Formula & Space group & Case & Theory & Calculated E$_{gap}$ [eV] \\
\hline
Al$_{2}$HfSe$_{5}$ & C2/m, no. 12 & spin-paired calculation & r2SCAN+rVV10 & 1.01 \\
Cs2CaTe2 & Ibam & - & HSE06 & 3.06 \\
Sn3BN5 & Pnma & - & r2SCAN & 0.91 \\
Zr3TiN5 & Cmcm & - & r2SCAN & 0.00 \\
Cs$_{4}$AuSn$_{3}$ & I$\bar{4}$, no. 82 & - & HSE06 & 1.46 \\
LiReO$_{4}$ & P6$_{3}$mc, no. 186 & - & HSE06 & 5.98 \\
Fe$_{4}$Al$_{4}$Si & P4/m, no. 83 & - & r2SCAN & 0.00 \\
CaSeO$_{4}$ & C2/c, no. 15 & - & HSE06 & 2.95 \\